Simulation summary

Task: estimate the optB88-vdW//rev-vdW-DF2 result for the reaction SiH3N(CH3)2* → N(CH3)2* + SiH3* on Si-terminated PtSi(011) (axes b < a < c) precovered with 6.3 Cl per nm² (supercell area of 1.58 nm²) (remark: the same calculation in rev-vdW-DF2 missed its lab check on clean surfaces' barriers; the surface itself rearranges).
Answer: transition-state energy relative to the adsorbed reactant 1.16 eV and apparent activation energy relative to the gas-phase reactant 0.66 eV